We ran r2SCAN meta-GGA on the Au impurity in the bcc-Mo Σ3(110) twist GB (0.84 nm² per solute atom) (remark: this method missed its lab check) and found that its impurity segregation energy from substitutional solution in bulk molybdenum, energetically most favourable site (negative if bound) is -0.46 eV.